Pd2Zn3 intermetallic (R-3m, No. 166) by PBEsol -> electronic density of states near the Fermi level (within about 0.2 eV) 0.204 states/eV per atom, shear modulus (VRH average) 41.97 GPa, E_VRH 114.8 GPa, C11 254.0 GPa, C12 114.2 GPa, C13 87.58 GPa
lanthanum lutetium vanadium oxide (LaLuV2O8) (I-4m2, No. 119), -0.5% biaxial strain in the (001) plane by r2SCAN+rVV10 -> calculated energy band gap 3.31 eV
HfBe2 intermetallic (P6/mmm, No. 191) by HSE06 -> lowest optical phonon frequency at Γ (imaginary shown as negative) 367.0 1/cm
In5AlN4As2 (P3m1) by PET-MAD-S 1.6 (machine-learned potential) -> C44 33.18 GPa, νH 0.326, estimated Vickers hardness (empirical correlation) 5.965 GPa, longitudinal wave velocity of the polycrystalline aggregate 5.015 km s⁻¹, vt (polycrystal) 2.549 km s⁻¹, Debye temperature from elastic wave velocities 322.4 K
In3GaAs3P (R3m, No. 160) by GFN1-xTB (tight binding) -> mean atomic volume 26.2 Å³ per atom
Pb2Sn2TeSSe2 (Pm, No. 6) by HSE06 -> ΔHf -0.44 eV/atom
Be4Si3CN8 (C2, No. 5), -1.2% uniaxial strain along [001] by HSE06+BSE -> BSE refractive index at 589 nm 2.176
cadmium tungsten nitride (CdWN2) (P6_3mc, No. 186), on the lattice of ZnWN2 by PBEsol (remark: without LO-TO splitting) -> highest phonon wavenumber at q = 0 (without LO–TO splitting) 985 1/cm
Zr4N2TeSe (P-6m2, No. 187) by TPSS -> ΔHf -1.44 eV/atom
zirconium gold tin carbide (Zr4AuSnC2) (P-6m2, No. 187) by PBEsol (remark: without LO-TO splitting) -> highest phonon wavenumber at q = 0 (without LO–TO splitting) 556 1/cm
IrAgCuAl intermetallic (F-43m, No. 216) by HSE06 -> calculated energy band gap 0.00 eV
Pd2Au2Sn intermetallic (I4/mmm, No. 139) by r²SCAN -> density 14.10 g/cc, average distance from each atom to its closest neighbor 2.787 Å, a 3.359 Å, c-axis lattice parameter 15.15 Å, average of the 8 shortest interatomic distances from the Sn site 2.775 Å